DFT results

When Ni6Cu2C in Fm-3m is calculated with LDA, the density of states N(E) averaged over approximately EF ± 0.2 eV is 0.967 states/eV per atom. When GeNi in #129 is calculated with WC, the density of states N(E) averaged over approximately EF ± 0.2 eV is 0.331 states/eV per atom and the average Fermi velocity is 5.652 10⁵ m/s. We ran v2-sregTM on Ag2V in #191 (remark: not the ground state; doubtful) and found that its density of states N(E) averaged over approximately EF ± 0.2 eV is 0.655 states/eV per atom and its average Fermi velocity is 2.663 10⁵ m/s. When Si3C in Imm2 (-4.5% biaxial strain in the (001) plane) is calculated with HSE06, the density of states N(E) averaged over approximately EF ± 0.2 eV is 0.128 states/eV per atom, the strain energy per atom is 46.97 meV atom⁻¹ and the average in-plane stress (tensile positive) is -10.63 GPa.